a free-standing (001) film of 6 cation layers cut from polar orthorhombic (Pca21) Hf0.5Zr0.5O2, polar axis c, Hf and Zr in alternate planes, 1×2 cell, with 2 × (OH⁻ added on the positive face and H⁺ added on the negative face), doped with 1 Ge for Hf per 53 Å² cell, dopants in the middle layers by r2SCAN on r2SCAN+rVV10 geometries (remark: not checked against measurements; sensitive to the arrangement of H; its sign can depend on which middle layer the dopants took) → change on doping in the vacuum-level step (polarization's positive face minus polarization's negative face) 0.47 eV
isolated slab with 6 metal-atom layers built from bulk ferroelectric Pca21 ZrO2 in the (001) orientation, polar axis c, 1×2 cell, with 2 × (OH⁻ added on the positive face and H⁺ added on the negative face), doped with 1 Ge for Zr per 53 Å² cell, dopants in the middle layers by PBEsol on r2SCAN+rVV10 geometries (remark: not checked against measurements; sensitive to the arrangement of H; its sign can depend on which middle layer the dopants took) → change on doping in the vacuum-level step (polarization's positive face minus polarization's negative face) 0.79 eV